Tl₃La₂BiS₆ (space group C2/m); r2SCAN+rVV10; volume 28 Å³ per atom